First-principles data

Crystal & Space group & Theory & Remark & Largest atomic magnetic moment [μB] & Magnetization [T] \\
\hline
FeNi₂NaO₆ & P1 & r²SCAN & the magnetic order is undecided & 3.80 & 0.00 \\